Computed values

When GaO8ScTa2 in Cm is calculated with SevenNet-0 (machine-learned potential), the Voigt–Reuss–Hill shear modulus is 39.03 GPa, the Young's modulus (Voigt–Reuss–Hill average) is 104.5 GPa, the max. Γ phonon freq. (computed cell) is 949.0 cm-1, the νH is 0.338, the vL (polycrystal) is 5.007 km/s and the speed of sound (shear waves, polycrystal) is 2.475 km/s.
We ran PET-MAD-S 1.6 (machine-learned potential) on S4SeZn5 in Imm2 and found that its Voigt–Reuss–Hill shear modulus is 33.43 GPa, its Young's modulus (Voigt–Reuss–Hill average) is 86.86 GPa, its max. Γ phonon freq. (computed cell) is 332.1 cm-1, its νH is 0.299, its vL (polycrystal) is 5.153 km/s and its speed of sound (shear waves, polycrystal) is 2.758 km/s.